Compound & Space group & Case & Theory & Volume [Å³/atom] \\
\hline
In$_{2}$Ga$_{3}$AlN$_{6}$ & Pm, No. 6 & -1.5% biaxial strain in the (001) plane & PET-OMat-S (machine-learned potential) & 12.7 \\